r²SCAN gives Pd<sub>2</sub>NiTi<sub>3</sub> (space group Cmmm, no. 65) a density of states at the Fermi level of 0.96 per eV per atom.